Simulation summary

CSi13 (space group R3m) | DFT (PBEsol) (remark: without LO-TO splitting) | top zone-centre optical mode 722 1/cm
AlAsO4 (space group F-43m) | PBE0-1/3 (remark: without LO-TO splitting) | top zone-centre optical mode 1152 1/cm